r2SCAN+rVV10 run on B₆PN₅ in P31m, neutral nitrogen self-interstitial, 36-atom cell, from the pure elements finished: ΔE_f = 6.05 eV
MS2 run on LaB₂O₄Cl in P-1, fluorine on the oxygen site (site 3 of 4), 1 in 16 finished: net spin magnetization integrated over the cell = 1 Bohr magnetons, largest local spin magnetic moment μ_spin = 0.365 Bohr magnetons